Q: What does r²SCAN+U give for Cr1 F6 Sr2 (P4/mbm, #127)?
A: The energy of formation is -3.60 eV per atom.

Q: What does r²SCAN give for Si1 Ta2 W1 (P42/nbc, #133)?
A: The energy of formation is -0.38 eV per atom.

Task: estimate the r²SCAN result for ZrNiAl-type LaPdSn.
Answer: energy of formation -0.98 eV per atom

Task: estimate the r²SCAN+U result for O5 V2 Y1 (P21/c, #14).
Answer: energy of formation -3.01 eV per atom

Task: estimate the HSE result for Hf2ON2 (R-3m).
Answer: energy of formation -2.17 eV per atom

Task: estimate the r²SCAN result for Fe3 Ni1 (Pm-3n, #223).
Answer: energy of formation -0.03 eV per atom

Q: What does r²SCAN+U give for Fe11O16 (Cm)?
A: The energy of formation is -1.60 eV per atom.

Task: estimate the r²SCAN+D4 result for (C2H5ON)(As4O6) (P-1, #2).
Answer: energy of formation -0.88 eV per atom

Task: estimate the r²SCAN+rVV10 result for Ge1 Nb1 O5 Sb1 (Cmcm, #63).
Answer: energy of formation -1.96 eV per atom

Q: What does r²SCAN give for YGaMoO6 (P-6c2)?
A: The energy of formation is -2.56 eV per atom.

Q: What does r²SCAN+U give for Ce1 O4 Tm2 (R-3m, #166)?
A: The energy of formation is -3.78 eV per atom.

Q: What does r²SCAN give for O5 Pd2 S1 (I41/a, #88)?
A: The energy of formation is -0.91 eV per atom.

Task: estimate the r²SCAN result for C2 Hf5 (P63/mmc, #194).
Answer: energy of formation -0.62 eV per atom

Task: estimate the r²SCAN+U result for Ba1 F6 Sr1 Ti1 (P21/c, #14).
Answer: energy of formation -3.89 eV per atom

Q: What does r²SCAN give for I1 O3 Sb1 Te1 (R32, #155)?
A: The energy of formation is -0.99 eV per atom.

Task: estimate the r²SCAN result for Sc2WNiOs4B2 (P4/mbm).
Answer: energy of formation -0.53 eV per atom